HISS predicts that Ni7Pd9 (space group I4/mmm) (remark: doubtful: it relaxed to a cell whose proportions differ from the given one's by over 8%) has a density of electronic states g(E) within roughly 0.4 eV on either side of the Fermi level of 0.271 states/eV per atom, a spin polarization near the Fermi level of -14.84 % and a largest local spin magnetic moment μ_spin of 1.670 μ_B.